DFT results

Formula	Symmetry	System	Functional	Remark	Result
orthorhombic GaSiHS	Pnma	-	DFT (r2SCAN)	-	net magnetization 0.00 μB/atom
monoclinic NbMoO$_4$	P2$_1$	-	DFT (r2SCAN)	-	heat of formation -2.44 eV atom⁻¹
cubic Mn$_6$Ti$_8$O$_{25}$	Pm-3m	-	r²SCAN+rVV10	-	formation energy ΔE$_{cp}$ relative to the most competing phases 153 meV per atom
Co11Ni2In	P4/nmm	-	DFT (r2SCAN)	the magnetic order is undecided	net magnetization 1.52 μB/atom
monoclinic ordered Hg$_{0.25}$Zn$_{0.75}$GaAsTe	Pm	-	r²SCAN+rVV10	-	net magnetization 0.00 μB/atom
monoclinic HgCd$_2$TeSe$_2$	Cc	-	r²SCAN+rVV10	-	bulk modulus 50 GPa
tetragonal ZnMnSnO$_4$	P4$_1$22	-	DFT (r2SCAN)	-	volume per atom 12.0 Å³ per atom
tetragonal TlAuS$_2$	P4$_2$/m	-	HSE06+D3	-	net magnetization 0.00 μB/atom
monoclinic HgMoO$_4$	C2/c	-	DFT (r2SCAN)	-	bulk modulus 72 GPa
trigonal YMg$_{15}$	P3m1	-	DFT (r2SCAN)	-	shear modulus 20 GPa; Young's modulus of elasticity 52 GPa
orthorhombic MgAlSbTe	Pmn2$_1$	-	r²SCAN+rVV10	or more	largest principal effective mass of holes 50 mₑ
ScHfC	Pnma	-	DFT (r2SCAN)	-	net magnetization 0.24 μB/atom
hexagonal Ti$_2$Nb$_3$Ga$_3$	P6$_3$/mcm	-	DFT (r2SCAN)	-	volume per atom 16.5 Å³ per atom
LiCu15Zn8Sn8OTe7Se24	P1	-	HSEsol	-	density ρ 5.73 g/cm³; formation energy ΔE$_{cp}$ relative to the most competing phases 36 meV per atom
orthorhombic B$_3$AsO$_6$	P2$_1$2$_1$2$_1$	-	hybrid DFT (HSE06)	-	calculated E$_{gap}$ 6.68 eV
monoclinic Ga(OH)$_2$F	P2$_1$/c	(010) facet	DFT (r2SCAN)	-	surface energy σ 0.70 J/m²